Simulation summary

orthorhombic NbB(001)/orthorhombic BaAu2P4(001) stack
functional: r2SCAN+rVV10 with HSE06 band edges
remark: this method failed a lab check: a barrier's change between two metals on one substrate
Schottky barrier to the conduction band: 0.44 eV
Schottky barrier to the valence band: 0.31 eV

LaHfTaO6 in P-31c, n-type carriers
functional: HSE06 + spin-orbit coupling
Seebeck coefficient at 600 K and a carrier concentration of 1e+18 cm⁻³: -802 μV K⁻¹
Seebeck coefficient at 600 K and a carrier concentration of 1e+19 cm⁻³: -604 μV K⁻¹
Seebeck coefficient at 600 K and a carrier concentration of 1e+20 cm⁻³: -406 μV K⁻¹
Seebeck coefficient at 600 K and a carrier concentration of 1e+21 cm⁻³: -210 μV K⁻¹

Ba4Al5 in P63/mmc
functional: r²SCAN
unscreened plasma frequency: 1.41 eV
root mean square (RMS) electron velocity on the Fermi surface: 2.53 ×10⁵ m/s
ρλ: 72.8 ×10⁻¹⁶ Ω m²
minimum plasma frequency: 1.29 eV
maximum plasma frequency: 1.62 eV
electrical resistivity times electron mean free path (ρ·λ) for transport along the best axis: 61.6 ×10⁻¹⁶ Ω m²

SrSc2(SeO3)4 in P-1, Cl-for-O substitution, crystallographic site 2i, (x, y, z) = (0.15, 0.65, 0.9)
functional: r2SCAN with HSE06 band edges
photoluminescence linewidth at 300 K for recombination of a conduction-band electron with the defect in charge state +1: 0.78 eV

Hf4PdAu in P4/mmm, 197Au Mössbauer spectroscopy
functional: r²SCAN
Au quadrupole splitting: -2.35 mm/s
EFG V_zz (Au): -22.2 ×10²¹ V/m²
gold electric field gradient (EFG) asymmetry parameter: 0.00

dicobalt silicide in Pnma
functional: r²SCAN
Re ε_r at 633 nm wavelength: -1.1

Cu6AuSi in P-6m2
functional: r²SCAN
EFG V_zz (Au): -0.16 ×10²¹ V/m²
gold electric field gradient (EFG) asymmetry parameter: 0.00
magnitude of the Au quadrupole coupling constant: 2.07 MHz
Au NQR frequency ν_NQR (highest line): 1.03 MHz

roterbärite (BiCuPdSe3), Pd-on-Cu antisite defect
functional: DD-RSH-CAM
trap level E_t − E_v (+1/0): 0.42 eV
trap depth E_c − E_t (+1/0): 0.62 eV
trap level E_t − E_v (0/-1): 0.57 eV
trap depth E_c − E_t (0/-1): 0.46 eV